DFT results

Task: estimate the LDA result for InGaCl6 (space group C2).
Answer: median of the optical transition energies 8.183 eV

Task: estimate the GGA-PBEsol result for rhombohedral PbHfS3 (space group R-3).
Answer: median of the optical transition energies 3.639 eV

Task: estimate the GGA-PBEsol result for rhombohedral antimony sulfide (space group R-3c) (remark: doubtful: it relaxed to a cell whose proportions differ from the given one's by over 8%).
Answer: median of the optical transition energies 2.723 eV

Q: What does r²SCAN give for tetragonal MgBi2O6 (space group P4_2/mnm)?
A: The median of the optical transition energies is 4.728 eV.

Q: What does TASK give for trigonal Mg4ZnHgAs4 (space group P3m1) (-3% uniaxial strain along [0001])?
A: The median of the optical transition energies is 4.602 eV.

Task: estimate the HSE06+BSE result for Mg3HgSe2Te2 (space group Amm2).
Answer: median of the optical transition energies 4.595 eV

Q: What does r2SCAN+D4 give for monoclinic Hg4Se3S (space group Cm)?
A: The median of the optical transition energies is 4.363 eV.

Task: estimate the GGA-PBEsol result for rhombohedral NaScTe2 (space group R-3m).
Answer: median of the optical transition energies 3.396 eV